DFT results

1. CeCoSi3 (I4mm): r²SCAN energy of formation -0.65 eV/atom
2. VLi$_3$S$_4$ (I$\bar{4}$2m): PBE theoretical least direct gap 1.76 eV